Calculated properties

When a Si-on-P substitution (SiP) in Al2NP (space group P3m1) (1/9 substitution) is calculated with SCAN (remark: doubtful: it includes the strain energy of another functional's geometry), the ΔE_sub is 2.74 eV.
When a S-on-P substitution (SP) (site 3 of 4) in ordered InP0.8As0.2 (space group Cm) (1/12 substitution) is calculated with r2SCAN (remark: doubtful), the ΔE_sub is 0.14 eV.